First-principles data

Crystal	Symmetry	Case	Theory	Remark	Result
CoFeB	Pbcm, no. 57	-	DFT-PBE	-	N(E) within ~0.4 eV of EF 0.848 states/eV per atom; near-EF spin polarization -36.89 %; max. atomic spin moment ms 2.042 μB
Si3C	P3m1, no. 156	-	DFT-r2SCAN	-	N(E) within ~0.4 eV of EF 0.158 states/eV per atom
PdCo3Fe4	P4/mmm, no. 123	P4/mmm configuration, 33% heteroatomic pairs	DFT-PBEsol	-	N(E) within ~0.4 eV of EF 0.924 states/eV per atom; near-EF spin polarization -64.42 %; max. atomic spin moment ms 2.797 μB; ΔE relative to the Im-3m configuration -35.73 meV per atom
YbC6	P6_3/mmc, no. 194	(0001) plane strained biaxially by -0.75%	PBE+D4	-	N(E) within ~0.4 eV of EF 0.198 states/eV per atom; ΔE vs. the undeformed cell 3.136 meV per atom; average in-plane stress (σxx + σyy)/2 (tensile > 0) -6.588 GPa
NbP4	P4/mmm, no. 123	-	DFT-PBE	-	N(E) within ~0.4 eV of EF 0.386 states/eV per atom; highest phonon frequency at q = 0 for the cell used in the calculation 444.3 1/cm; G_Hill 73.52 GPa; Hill Young's modulus EH 183.6 GPa; isotropic Poisson ratio (VRH) 0.248; isotropic aggregate VP 7.167 km s⁻¹
AlCo4Ta	P-3m1, no. 164	nonmagnetic calculation	DFT-PBE	-	N(E) within ~0.4 eV of EF 1.329 states/eV per atom; energy relative to the ferromagnetically initialized state 15.61 meV per Co atom
MoTiN2	P-6, no. 174	under uniaxial strain of +2% in the [11-20] direction	DFT (LDA)	doubtful	N(E) within ~0.4 eV of EF 0.246 states/eV per atom
NbTaV4Ti2Si8	Amm2, no. 38	uniaxially strained by -2.4% along [100], zero transverse strain	DFT-PBEsol	-	N(E) within ~0.4 eV of EF 0.616 states/eV per atom; ΔE vs. the undeformed cell 9.607 meV per atom; uniaxial normal stress (compression negative) -9.057 GPa
Sn2SiGe3	Cm, no. 8	under uniaxial strain of +1.5% in the [010] direction	MS2	-	N(E) within ~0.4 eV of EF 0.084 states/eV per atom
Cu5FeSe6	P3m1	-	DFT-PBE	-	N(E) within ~0.4 eV of EF 0.595 states/eV per atom; near-EF spin polarization -22.03 %; max. atomic spin moment ms 1.587 μB
PrCd3	R-3m, no. 166	(0001) plane strained biaxially by -1%	DFT-PBE	doubtful	N(E) within ~0.4 eV of EF 1.351 states/eV per atom
Au2Pd2SnSb	Pmm2	-	DFT-PBE	-	N(E) within ~0.4 eV of EF 0.503 states/eV per atom
HfMn6Sn6	P6/mmm	-	DFT-PBEsol	doubtful: the average over energy may be far from the value at the Fermi level itself, and can even change the other way	N(E) within ~0.4 eV of EF 0.541 states/eV per atom; near-EF spin polarization -1.39 %
HfWO4	P2_1/c, no. 14	-	DFT-PBE	doubtful: the average over energy may be far from the value at the Fermi level itself, and can even change the other way	N(E) within ~0.4 eV of EF 0.567 states/eV per atom
Bi2NbTaO10	Pm, no. 6	-	DFT-PBEsol	-	N(E) within ~0.4 eV of EF 0.202 states/eV per atom
WMo2NbSe8	Pmm2, no. 25	(010) plane strained biaxially by +0.75%	optB88-vdW	-	N(E) within ~0.4 eV of EF 0.332 states/eV per atom
Pd3Co2Si10	I4/mmm, no. 139	(001) plane strained biaxially by -1.6%	vdW-DF	-	N(E) within ~0.4 eV of EF 0.344 states/eV per atom; ΔE vs. the undeformed cell 1.886 meV per atom; average in-plane stress (σxx + σyy)/2 (tensile > 0) -1.395 GPa
Sn2WMoS8	Pmm2	-4.5% biaxial strain in the (100) plane	rVV10	-	N(E) within ~0.4 eV of EF 0.342 states/eV per atom; ΔE vs. the undeformed cell 26.52 meV per atom; average in-plane stress (σxx + σyy)/2 (tensile > 0) -4.942 GPa
TiCo2NiSi2	Pmc21	+3% uniaxial strain along [100], other dimensions held	DFT-PBEsol	-	N(E) within ~0.4 eV of EF 0.729 states/eV per atom; uniaxial normal stress (compression negative) 8.210 GPa
FePt	R-3m	no spin	DFT-PBE	-	N(E) within ~0.4 eV of EF 1.869 states/eV per atom
Sn3Cu2AuNi6	Immm, no. 71	(100) plane strained biaxially by -1%	DFT-r2SCAN	-	N(E) within ~0.4 eV of EF 0.509 states/eV per atom
AuSbAsI	P3m1, no. 156	at p = 2 GPa	DFT-PBE	-	N(E) within ~0.4 eV of EF 0.461 states/eV per atom
K2Sr8Si3S5	Fmm2	-	DFT-r2SCAN	doubtful: the average over energy may be far from the value at the Fermi level itself, and can even change the other way	N(E) within ~0.4 eV of EF 0.470 states/eV per atom
W5TaN6	Pm, no. 6	(001) plane strained biaxially by -0.8%	DFT-r2SCAN	-	N(E) within ~0.4 eV of EF 0.431 states/eV per atom; ΔE vs. the undeformed cell 2.582 meV per atom; average in-plane stress (σxx + σyy)/2 (tensile > 0) -4.910 GPa
Al5Cu2	P6_3/mmc, no. 194	-	PW91	-	N(E) within ~0.4 eV of EF 0.355 states/eV per atom
Pd6TiGe3Si3	P3m1, no. 156	-	DFT-r2SCAN	not the ground state	N(E) within ~0.4 eV of EF 0.458 states/eV per atom; near-EF spin polarization 15.36 %; max. atomic spin moment ms 0.868 μB
VNb2N3	P-6m2, no. 187	(0001) in-plane biaxial strain of +3.6%, no out-of-plane cell relaxation	optB88-vdW	-	N(E) within ~0.4 eV of EF 0.264 states/eV per atom
cubic PdSe2	-	(001) plane strained biaxially by +4.5%	r²SCAN+rVV10	-	N(E) within ~0.4 eV of EF 0.528 states/eV per atom
WN	P63mc	-	revPBE	doubtful: the average over energy may be far from the value at the Fermi level itself, and can even change the other way	N(E) within ~0.4 eV of EF 0.381 states/eV per atom
Ga2AlAu3S3Se3	Cm, no. 8	-	r²SCAN+D3(BJ)	-	N(E) within ~0.4 eV of EF 0.204 states/eV per atom
Hf2TiMoSi2	P21/m	+2.4% biaxial strain in the (010) plane	DFT-PBE	-	N(E) within ~0.4 eV of EF 0.625 states/eV per atom; max. atomic spin moment ms 0.000 μB; ΔE vs. the undeformed cell 13.60 meV per atom; average in-plane stress (σxx + σyy)/2 (tensile > 0) 5.213 GPa
Al10InBa10Sb	Pmm2, no. 25	-	DFT-PBEsol	-	N(E) within ~0.4 eV of EF 0.533 states/eV per atom